{"compound": "H-terminated Si(001)-(2×1) stepped surface whose SB step edges are not rebonded", "system": "reaction BCl3(g) + H* → BCl2* + HCl(g) (exchange with a surface group; the two bonds swap partners) at a surface Si atom at a step's edge, 4.73 nm² surface cell", "method": "r²SCAN+rVV10", "remark": "not checked against measurements", "E_ads before reaction (negative = bound) [eV]": -0.29, "energy of reaction between isolated reactants and isolated products [eV]": 0.60, "E_rxn with the gaseous product still adsorbed, relative to the separated reactants [eV]": 0.41, "product desorption energy [eV]": 0.19}
{"compound": "a shorted capacitor of polar (Pca21) Hf0.5Zr0.5O2 (001) between Ti-ended TiN(111) electrodes", "system": "8 cation planes thick, ordered alloy, rock-salt TiN strained to fit the film, abrupt single-domain model, polarization counted from cubic fluorite, polarized from bottom to top, with one O vacancy between cation planes 4 and 5 from the bottom, on a site that is threefold in the bulk, one per 79 Å², neutral cell, planes counted from the interface that the polarization points away from", "method": "r²SCAN+rVV10", "remark": "not checked against measurements; the film became distorted at an interface", "local density of states at the Fermi energy in cation plane 7 [per eV per cation]": 0.061, "local density of states at the Fermi energy in cation plane 8 [per eV per cation]": 0.32}
{"compound": "monoclinic zirconia", "system": "carbon-for-oxygen substitution (CO), charge -1, spin 1/2, on the O site with 4 Zr at a mean 2.21 Å, about C1 symmetry, nucleus: Zr with 6 O at 2.05 to 2.31 Å and 1 C at 2.28 Å, 2.28 Å from the atom with the most spin", "method": "DD-PBE0 on HSE06 geometries", "remark": "this charge is never the stable one", "⁹¹Zr nuclear quadrupole coupling constant (NQCC) [MHz]": -21.8, "integrated spin magnetization in the atom's Voronoi volume [electrons]": 0.092}
{"compound": "the aqueous equilibrium [Fe(H2O)6]³⁺ + C2H2O2S²⁻ ⇌ [Fe(C2H2O2S)(H2O)4]⁺ + 2 H2O", "system": "ligand, in any protonation state: thioglycolate", "method": "LC-ωPBE-D3(BJ)/SMD//B3LYP-D4 with no outer waters", "remark": "the same calculation in ωB97M-V/SMD missed its lab check; the method's mean absolute error on like measurements is 8.8 log units; a ligand is largely a radical, so the oxidation state is only formal", "log10 of the association constant at 25 °C": 44.7}